First-principles data

Formula & Symmetry & Method & Result & experiment \\
\hline
Cs1 O9 Pu3 & Cmmm & DFT-r2SCAN & crystal binding energy relative to isolated atoms 5.43 eV per atom; mass per unit volume 7.38 g cm⁻³ & - \\
Al2 Mg1 Sr8 & Immm & DFT-r2SCAN & crystal binding energy relative to isolated atoms 2.13 eV per atom; N(E$_F$) 0.43 per eV per atom; band-structure Sommerfeld coefficient γ$_{band}$ 11.2 mJ/(mol K²); mass per unit volume 2.88 g cm⁻³ & - \\
Ba3 N3 Np2 O4 & P$\bar{1}$ & DFT-r2SCAN & crystal binding energy relative to isolated atoms 5.81 eV per atom; mass per unit volume 7.84 g cm⁻³ & - \\
K3 Np1 Sc2 Se6 & C2/m & r2SCAN+rVV10 & crystal binding energy relative to isolated atoms 4.54 eV per atom; mass per unit volume 4.66 g cm⁻³ & - \\
rocksalt NpN & - & DFT-r2SCAN & crystal binding energy relative to isolated atoms 6.15 eV per atom; N(E$_F$) 0.61 per eV per atom; band-structure Sommerfeld coefficient γ$_{band}$ 2.86 mJ/(mol K²); mass per unit volume 13.43 g cm⁻³ & density = 14.1 g/cm³ (NaCl type) \\
Li2V2SeS3 & P3m1 & DFT-r2SCAN & crystal binding energy relative to isolated atoms 4.26 eV per atom; mass per unit volume 3.86 g cm⁻³ & - \\
Cs2 K1 Np2 O7 & P2$_1$ & DFT-r2SCAN & crystal binding energy relative to isolated atoms 5.37 eV per atom; mass per unit volume 6.67 g cm⁻³ & - \\
Na3NpF8 & I4/mmm & DFT-r2SCAN & crystal binding energy relative to isolated atoms 4.58 eV per atom; mass per unit volume 4.87 g cm⁻³ & - \\